HSE gives calcite-type FeBO3 in R-3c a calculated min. direct gap of 3.69 eV.

HSE predicts that Sb2O5 in C2/c has a calculated min. direct gap of 2.36 eV.

HSE predicts that ordered Hf0.5Zr0.5O2 in P21 has a calculated min. direct gap of 5.85 eV.

HSE gives Li2MgSiS4 in Pmn21 a calculated min. direct gap of 4.50 eV, a ρ_calc of 2.00 g/cm3 and an E_hull (compound itself excluded from the hull) of -5 meV per atom.

HSE predicts that AgCuAl2S4 in I-42m has a calculated min. direct gap of 2.60 eV, a ρ_calc of 3.68 g/cm3 and an E_hull (compound itself excluded from the hull) of 38 meV per atom.

HSE predicts that TiPN3 in C2/c has a calculated min. direct gap of 2.10 eV.

HSE gives chalcopyrite-type CuPN2 a calculated min. direct gap of 3.64 eV.

HSE gives P in P63/mmc a calculated min. direct gap of 2.48 eV. Experiment gives P (black phosphorus, Cmce) a band gap of 0.3 eV (bulk).

HSE predicts that Eu2MgH6 in P-3m1 has a calculated min. direct gap of 2.16 eV.

HSE predicts that Al4CO4 in Cmc21 has a calculated min. direct gap of 5.31 eV.

HSE predicts that Rb2CaCl4 in I4/mmm has a calculated min. direct gap of 6.40 eV and a calculated E_g^SOC of 6.26 eV.

HSE gives Ca2HfO4 in Pbam a calculated min. direct gap of 5.48 eV.

HSE gives orthorhombic perovskite ScCrO3 a calculated min. direct gap of 4.35 eV, a ρ_calc of 4.86 g/cm3 and an E_hull (compound itself excluded from the hull) of 34 meV per atom.

HSE gives K3Mg2Cl7 in I4/mmm a calculated min. direct gap of 6.47 eV.

HSE predicts that C5H11PN2F4 in P-1 has a calculated min. direct gap of 5.01 eV.

HSE predicts that LiCaAsO4 in Cmcm has a calculated min. direct gap of 5.60 eV.

r2SCANh predicts that Ca4Sn3O10 in Cmce has a calculated min. direct gap of 4.22 eV, a ρ_calc of 4.583 g/cm3 and an E_hull (compound itself excluded from the hull) of 237 meV per atom.

HSE gives RbK2Au3Sb2 in R-3m a calculated min. direct gap of 1.48 eV and a calculated E_g^SOC of 1.16 eV.

HSE predicts that Rb2TeBr6 in I4/m has a calculated min. direct gap of 2.94 eV.

HSE gives Fe2O3 in Ia-3 a calculated min. direct gap of 3.10 eV, a ρ_calc of 5.13 g/cm3 and an E_hull (compound itself excluded from the hull) of 39 meV per atom. Measurements on Fe2O3 (corundum, R-3c) find a smallest direct gap of 2.58 eV (photoelectrochemical spectral response). Measurements on Fe2O3 (hexagonal, R-3c) find a density of 5.24 g/cm³.

HSE predicts that K2Na4Co2O5 in P42/mnm has a calculated min. direct gap of 3.31 eV.

HSE predicts that Mn3PaO6 in P1 has a calculated min. direct gap of 3.53 eV, a ρ_calc of 6.61 g/cm3 and an E_hull (compound itself excluded from the hull) of 89 meV per atom.

HSE predicts that K2BaTa2O7 in I4/mmm has a calculated min. direct gap of 3.93 eV.

HSE predicts that spinel CdIn2O4 has a calculated min. direct gap of 2.61 eV.